| Formula | Symmetry | Case | Functional | Remark | Result |
|---|---|---|---|---|---|
| orthorhombic hafnium oxide | #29 | H_i-N_O, charge -1, spin 1/2, on the O site with 3 Hf at a mean 2.10 Å, about C1 symmetry, nucleus: Hf with 7 O at 2.06 to 2.22 Å, 3.54 Å from the atom with the most spin | hybrid DFT (HSE06) | hardly checked against measurements for such a metal; this charge is never the stable one; the electron may be partly the host's own; the orbital term is left out, and may be large; the isotropic part lacks core polarization | isotropic component of the ¹⁷⁷Hf hyperfine tensor 30.5 MHz; dipolar ¹⁷⁷Hf hyperfine coupling constant T (A∥ = a_iso + 2T) -0.95 MHz |
| antipolar orthorhombic (Pbca) Hf0.5Zr0.5O2 with S on 1.56% of the anion sites | - | stress-free, one quasi-random Hf16Zr16O63S cell | DFT (PBEsol) | not checked against measurements | energy relative to the polar o-phase (Pca2_1) -15.8 meV per formula unit |
| silicon nitride | - | N recoil, β-Si3N4 structure, on a threefold axis, bonded to 3 Si, 182-atom cell at 0 K, kicked about 3° off [-1010], 50° from pointing at a bonded neighbour, on a line that passes 1.3 Å from the Si atom 1.1 Å ahead | r²SCAN molecular dynamics | - | peak displacement of the struck atom (18.8 eV recoil) 2.76 Å |
| gaseous MgCpCl | - | name: chloro(cyclopentadienyl)magnesium | G0W0@ωB97X-D3(BJ)//ωB97X-D3(BJ) | not checked against measurements | binding energy of occupied level 8, counted from the highest, with levels of like energy grouped 18.5 eV; binding energy of occupied level 9, counted from the highest, with levels of like energy grouped 23.0 eV; binding energy of occupied level 10, counted from the highest, with levels of like energy grouped 23.6 eV; binding energy of occupied level 11, counted from the highest, with levels of like energy grouped 27.5 eV |